First-principles data

r²SCAN+rVV10 predicts that Sc-doped wurtzite AlN with Sc on 50% of cation sites ((0001) film at -3% biaxial strain, one quasi-random Al24Sc24N48 cell) (remark: not checked against measurements) has a unit-cell dimension a of 3.283 angstrom and a unit-cell edge c of 5.102 angstrom.
ωB97M-V//ωB97X-D3(BJ) predicts that the reactant complex (RC) for the ligand-exchange reaction Ir(CH2CHCH2)(CO)3 + BH3 → IrH(CO)3 + BH2CH2CHCH2 in the gas phase (singlet) (remark: not checked against measurements) has an enthalpy relative to the separated reactants at 298 K of -50.3 kJ mol⁻¹.
LDA predicts that polar orthorhombic (Pca21) ZrO2 with Ga on 3.12% of the cation sites and Ta on 3.12% of the cation sites (stress-free, one quasi-random Zr30GaTaO64 cell) has a mean static relative permittivity at constant strain of 25.1, an εaa(0) at fixed strain, a being the long axis of 21.4, a κ along b (static, fixed strain) of 27.3 and a static dielectric tensor component ε33 at fixed strain, with 3 along the polar axis c of 26.5.
r²SCAN+rVV10 gives HfCp2Cl2 adsorbed on α-cristobalite SiO2(101) with 4.9 single silanols per nm² (coverage 0.61 per nm², intact) (remark: this method missed its lab check) a ΔE_ads (negative means binding) of -0.91 eV.
PBEsol gives Rh5Sc3B2 (#127) (r2SCAN structure) a mean Fermi velocity vF of 4.72 ×10⁵ m/s.
transition-state theory on optB88-vdW//r²SCAN+rVV10 predicts that the reaction O-H* + Mo(NtBu)2(NMe2)2 → O-Mo(NtBu)2(NMe2)* + HNMe2 (Mo(NtBu)2(NMe2)2 = bis(tert-butylimido)bis(dimethylamido)molybdenum) at a full inhibitor layer of bis(dimethylamino)dimethylsilane (bound by SiMe2(NMe2)2 + H* → SiC4H12N* + C2H7N; 1.8 per nm²), less one molecule per cell, on amorphous Al2O3 with 7.2 OH/nm² (1.11 nm² cell, gas at 10 Pa) (remark: not checked against measurements; crowded by its periodic images; from a constrained structure, not a true saddle; one patch of a glass that a learned potential made; the slab has a lower form; the top may be a constrained point on the way into the layer; with estimated vibrations) has an activation energy of the reaction from the adsorbed state, from the local Arrhenius slope at 250 °C of 0.86 eV and a log10 of the first-order rate constant for reaction of the adsorbed species, in s⁻¹, at 250 °C of 3.8.
HSE06 (partly with r²SCAN force constants) + T-matrix and Boltzmann transport predicts that an As dopant on a Si site in beta-trisilicon tetranitride (#176) (charge -1, As relaxed off the site, like an interstitial beside a vacancy, no free-carrier scattering, 1e20 defects/cm³) (remark: the same calculation in r2SCAN missed its lab check on dopants that give free carriers; this method makes the pure crystal's conductivity far too high) has an avg. phonon-defect scattering rate (ΔM only, f = 2 THz) of 0.41 ns⁻¹, an avg. phonon-defect scattering rate (ΔM only, f = 3 THz) of 3.3 ns⁻¹, an avg. phonon-defect scattering rate (ΔM only, f = 4 THz) of 10 ns⁻¹, an avg. phonon-defect scattering rate (ΔM only, f = 6 THz) of 94 ns⁻¹, an avg. phonon-defect scattering rate (ΔM only, f = 8 THz) of 78 ns⁻¹ and an avg. phonon-defect scattering rate (ΔM only, f = 12 THz) of 52 ns⁻¹.
rev-vdW-DF2 predicts that the reaction Ni(EtCp)* → Ni* + (EtCp)* on Ni(111) (remark: this method missed its lab check; the saddle has no imaginary mode on a rigid slab; DFT didn't follow the whole path) has an ETS − EIS, with the adsorbed reactant as initial state of 0.63 eV.
PBEsol on r²SCAN geometries predicts that the intrinsic stacking fault on (111) in aluminium arsenide (AlAs) (#216) (under 2% compressive biaxial strain in the plane) (remark: not checked against measurements) has a fault energy per unit area of 9.1 mJ/m².
transition-state theory on rev-vdW-DF2//r²SCAN+rVV10 (no better than guessing on published processes) predicts that the initial uptake of MoOCl4 after the inhibitor butanal (100 Pa; a full layer wherever it stays) on bare TiN(100) vs. a-SiO2, σ(OH) = 4.1 nm⁻² (precursor at 10 Pa) (remark: this method missed its lab check on sticking probabilities; first steps on ideal surfaces, not a film's selectivity; one patch of a glass that a learned potential made; the limits are for a further step that takes 1 s or no time; the slab has a lower form; this approach missed its lab check on selectivity) has a log₁₀ of uptake rate on TiN(100) over SiO2 (lower limit, 250 °C) of -14.2, a log₁₀ of uptake rate on TiN(100) over SiO2 (lower limit, 400 °C) of -14.2, a log₁₀ of uptake rate on TiN(100) over SiO2 (lower limit, 550 °C) of -14.2, an upper estimate of the log10 relative uptake rate, TiN (100) versus SiO2, at 250 °C of -1.1, an upper estimate of the log10 relative uptake rate, TiN (100) versus SiO2, at 400 °C of -1.0 and an upper estimate of the log10 relative uptake rate, TiN (100) versus SiO2, at 550 °C of -0.9.
RPBE//rev-vdW-DF2 predicts that the reaction Al(N(CH3)2)2(CH3O)* → Al(N(CH3)2)(CH3O)* + N(CH3)2* on Al-terminated Al3Ta(110) (remark: this method puts whole depositions too far uphill) has a ΔE of reaction with adsorbates at infinite separation of 0.27 eV.
r²SCAN on HSE06 geometries predicts that Ag on Zn's site in wurtzite ZnO (P63mc) (charge 0, spin 1/2, about C3v symmetry, nucleus: O with 3 Zn at 1.93 to 1.95 Å and 1 Ag at 2.21 Å, 2.21 Å from the atom with the most spin, mean of 3 alike) (remark: in a test radical the isotropic part was over 25% off the all-electron value) has a ¹⁷O isotropic hyperfine coupling constant of -11.2 MHz and an electron–nuclear dipolar coupling constant T for ¹⁷O (A∥ = A_iso + 2T) of -11.3 MHz.
r²SCAN+rVV10 gives a C atom (bonded to H and 2 C, and to Ru of the surface; one of 4 alike) of intact adsorbed benzaldehyde on (2×2)-O/Ru(0001) (0.25 ML, hcp hollow) (coverage 0.99 per nm²) (remark: a bond of the surface opens) a d(C–H) of 1.09 angstrom, a length of the shortest carbon–carbon bond of 1.44 angstrom, a longest C–C bond of 1.46 angstrom, a carbon–ruthenium bond distance to the surface of 2.17 angstrom and a height above the topmost non-hydrogen atom of the adsorbate-free surface of 1.0 angstrom.
transition-state theory on optB88-vdW//r²SCAN+rVV10 predicts that tetrakis(dimethylamido)hafnium adsorbed on a full inhibitor layer of 1,2-ethanedithiol (bound by ethanedithiol → C2H4* + 2 S* + H2; 2.0 per nm²) on bare W(110) (1.48 nm² cell, gas at 10 Pa) (remark: not checked against measurements; the inhibitors move aside, over an unknown barrier; with estimated vibrations) has a log10 of the equilibrium fractional coverage by the intact molecule at 250 °C, ignoring reactions of -8.2.
rev-vdW-DF2//r²SCAN+rVV10 predicts that the reaction Ni(OCH3)2* + 2 H* (on O) → Ni vacancy holding 2 H + Ni(OCH3)2(g) at a top Ni atom (originally bonded to 5 O) on adsorbate-free NiO(100) (1.38 nm² cell) (remark: not checked against measurements; another spin state is close in energy) has an E_des of the etch product of 2.22 eV.
RPBE + transition-state theory with r²SCAN vibrations predicts that a native Hf interstitial in hafnium monosilicide (HfSi) (#62) (remark: the same calculation in r2SCAN missed its lab check on diffusion in compounds; its lowest form is Hf on Si's site plus Si interstitial; a lower path may exist) has a lg D of the migrating defect in the [100] direction (a axis), D in cm² s⁻¹, 300 °C of -19.2.
ωB97M-V//ωB97X-D3(BJ) predicts that gaseous RuOI (name: iodooxoruthenium) (remark: not checked against measurements; a ground state's spin is unsure) has an adiabatic electron affinity (AEA) of 2.66 eV.
binary-encounter-Bethe (BEB) theory on Hartree-Fock orbitals with an ωB97M-V threshold predicts that gaseous BBr3(SMe2) (name: tribromo(dimethyl sulfide)boron) (remark: not checked against measurements) has a total EI cross section (70 eV) of 22.5 Å², a total EI cross section (100 eV) of 21.3 Å², a total EI cross section (200 eV) of 16.2 Å², a total EI cross section (500 eV) of 9.15 Å² and a total EI cross section (1000 eV) of 5.46 Å².
PBE0-D3(BJ)//ωB97X-D3(BJ) predicts that fragmentation of a free TiO molecule into Ti⁺ + O⁻ by inelastic electron scattering (remark: not checked against measurements) has a thermochemical threshold at 0 K of 11.97 eV.
r²SCAN+rVV10 predicts that a free-standing (101) slab of polar orthorhombic (Pca21) Hf0.5Zr0.5O2 with 8 cation layers (polar axis c, Hf and Zr in alternate planes, at -3% biaxial strain, bare, faces named by its polarization as cut) (remark: not checked against measurements; the film left that phase as it relaxed, and what it became depends on the search) has an interlayer spacing between cation layers 7 and 8 (numbered from the positively polarized surface) of 1.741 angstrom.
r²SCAN+rVV10 gives Ga,Ta co-doped antipolar orthorhombic Pbca Hf0.5Zr0.5O2 with 3.12% Ga and 3.12% Ta on the cation sites (stress-free, one quasi-random Hf15Zr15GaTaO64 cell) (remark: not checked against measurements) a total energy difference with respect to the polar Pca2_1 polymorph of -12.4 meV per formula unit.
LDA + Landauer transport gives the TiB2 (31-41) twin boundary (AlB2 type) (remark: the same calculation in r2SCAN missed its lab check on pure metals' clean boundaries; its magnetic state is unsure) a RA_↑ of 7.48 fΩ m² and a spin-down areal resistance of 7.48 fΩ m².
r²SCAN-D4/SMD//B3LYP-D4 with no outer waters gives the aqueous half-reaction [SnF(OH)3(H2O)2] + 2 H⁺ + 2 e⁻ ⇌ [SnF(OH)(H2O)2] + 2 H2O (remark: the same calculation in ωB97M-V/SMD missed its lab check; the method's mean absolute error on like measurements is 0.26 V) a standard potential E° vs. SHE of 0.20 V.
ωB97M-V//ωB97X-D3(BJ) predicts that the exchange reaction AlH(CH3)2(g) + Si2H6(g) → AlH2(CH3)(g) + CH3SiH2SiH3(g) has an Eckart transmission coefficient for the highest-energy transition state at 100 °C of 1.1, an Eckart transmission coefficient for the highest-energy transition state at 200 °C of 1.1, an Eckart transmission coefficient for the highest-energy transition state at 300 °C of 1 and an Eckart transmission coefficient for the highest-energy transition state at 400 °C of 1.
HSE06 on r²SCAN geometries gives a Zn atom (bonded to 4 O at 1.91 to 2.12 Å) in amorphous InGaZnO4 cooled from the melt at 3 K/ps (defect-free, quenched sample 7) (remark: such values missed their lab check; a learned potential made the glass; the sign means little, as η is near 1) a ⁶⁷Zn quadrupole coupling constant (C_Q) of 23.2 MHz.
HSE06 on r²SCAN geometries predicts that SiGe (F-43m) with Bi replacing 1.56% of the Si atoms (3.7×10²⁰ cm⁻³) (ordered alloy, periodic array of neutral dopants, at the undoped r2SCAN lattice, no spin-orbit coupling) (remark: not checked against measurements) has a Fermi-surface band velocity as a fraction of the undoped band's, corrected for folding by the dopant superlattice of 0.96, a Bloch spectral weight of the unfolded band at the Fermi level EF of 76 %, a fraction of the band's weight on bismuth at the Fermi surface of 6.9 % and a projected weight of the undoped band on the atom to be replaced, at the Fermi surface of 0.7 %.
ωB97M-V//ωB97X-D3(BJ) predicts that the gas-phase dissociation ScH(NHMe)2⁺ (rearranged) → ScH(NHMe)⁺ + NHMe (remark: not checked against measurements) has a dissociation energy D_0 of 3.45 eV.
optB88-vdW//r²SCAN+rVV10 gives the reaction O-H* + Ru(tmm)(CO)3 → O-Ru(CO)3(tmm·H)* (Ru(tmm)(CO)3 = tricarbonyl(trimethylenemethane)ruthenium) at a full inhibitor layer of (dimethylamino)trimethylsilane (bound by SiMe3(NMe2) + H* → SiC3H9* + C2H7N; 2.5 per nm²), less one molecule per cell, on amorphous HfO2 with 6.7 OH/nm² (1.19 nm² cell) (remark: not checked against measurements; one patch of a glass that a learned potential made) a transition-state energy relative to the separated reactants of 0.90 eV, a surface reaction barrier starting from the adsorbed state of 1.86 eV, a change in transition-state energy on inhibition, inhibited minus uninhibited, most favourable site on each surface of 0.64 eV and an energy change of reaction from isolated reactants to adsorbed products of -0.36 eV.
HSE06-D3//r²SCAN+rVV10 predicts that NH3 adsorbed on hydroxylated hexagonal La2O3(0001), with 10.0 OH per nm² (coverage 0.83 per nm², intact) (remark: not checked against measurements; one of several forms of this termination; the surface is metastable, as it has a lower form; a bond of the surface opens) has a ΔE_ads (negative means binding) of -0.70 eV.
optB88-vdW//r²SCAN+rVV10 gives the reaction Ru(PhEt)(Et-chd·H)* + H2 → RuH(PhEt)* + Et-chd·H2 on TiO2 (amorphous, 4.1 OH/nm²) with the adsorbate from O-H* + Ru(PhEt)(Et-chd) → O-Ru(PhEt)(Et-chd·H)* (1.46 nm² cell) (remark: not checked against measurements; a higher saddle may lie on the way; a lower path may exist; one patch of a glass that a learned potential made; the precursor's own reaction is doubtful; the saddle may be that of another motion) a surface reaction barrier starting from the adsorbed state of 1.18 eV and a transition-state energy relative to the separated reactants of 1.04 eV.
ωB97M-V/C-PCM//B3LYP-D4 gives the aqueous oxidation of the Si-Si bond of Si(OH)3-SiH3 (a cluster model of silicon) by ClO⁻ (3 further explicit waters, etchant at 1 mol/L, one-step oxidation) (remark: this method missed its lab check) a ΔG(separated reactants → reactant complex) at 25 °C of 3.2 kJ mol⁻¹, a Gibbs energy of the transition state relative to the separated reactants (2 Si-O bonds form, Si-Si breaks and O-Cl breaks, 25 °C) of 34.5 kJ/mol and a Gibbs free energy change from the separated reactants to the product complex at 25 °C of -536.4 kJ mol⁻¹.
LAK + Landauer transport predicts that the Ti-doped Σ5 (001) twist grain boundary of bcc Mo (substituting for Mo, 2.01 solute atoms per nm²) (remark: the same calculation in r2SCAN missed its lab check on pure metals' clean boundaries; the solute hardly binds there; the solute's site lies off the boundary plane; may not be converged) has an impurity-induced excess boundary resistance (resistance × area) of 0.080 fΩ m², an area-specific resistance of 1.27 fΩ m², an average electron reflection coefficient of 60.3 % and a G/A (Landauer) of 0.4751 ×10¹⁵ S/m².